Calculated properties

With RPBE//rev-vdW-DF2, we obtain for RuO(OH) adsorbed on Ru(10-11) (remark: the same calculation in rev-vdW-DF2 missed its lab check) a reaction energy of formation from solid ruthenium, gaseous H2O and gaseous H2 of 0.20 eV.